Calculated properties

N2H4* dissociation into NH2NH* + H* on the Mo(321) surface at an acac coverage of 1.8 nm⁻² (1.67 nm² cell, acac: acetylacetonate) was studied in rev-vdW-DF2 (remark: the layer has a lower arrangement that the search missed), where its N-H distance in the transition state (breaking bond) equals 1.32 Å, its magnitude of the transition state's imaginary frequency (rigid slab) equals 1171 cm-1, its net Bader charge on the adsorbate in the transition state equals -0.35 e and its zero-point correction to the forward barrier equals -0.19 eV.
Within rev-vdW-DF2, the reaction CCHNH* → CCHN* + H* on Co/Si-terminated CoSi2(110) is found to have a N-H distance in the transition state (breaking bond) of 1.50 Å, a magnitude of the transition state's imaginary frequency (rigid slab) of 1131 cm-1, a net Bader charge on the adsorbate in the transition state of -2.25 e and a zero-point correction to the forward barrier of -0.18 eV.
Hf(NH)F2* → HfNF2* + H* on Hf/N-terminated HfN(100) was studied in rev-vdW-DF2 (remark: the barrier may be too low, as DFT didn't follow the whole path), where its N-H distance in the transition state (breaking bond) equals 1.39 Å, its magnitude of the transition state's imaginary frequency (rigid slab) equals 1296 cm-1, its net Bader charge on the adsorbate in the transition state equals -1.21 e and its zero-point correction to the forward barrier equals -0.12 eV.